[PET-MAD-S 1.6 (machine-learned potential)] Tl2CdGeS4 [I-42m]: frequency of the lowest Γ-point optical mode (negative values denote imaginary frequencies) = 15.72 cm⁻¹